First-principles data

Task: estimate the r2SCAN result for tetragonal MnFeCo₂ intermetallic [P4/mmm] (remark: doubtful: it includes the strain energy of another functional's geometry).
Answer: energy of mixing ΔE_mix (reference states: MnFe₃ and MnCo₃, both in space group P4/mmm) -194.4 meV atom⁻¹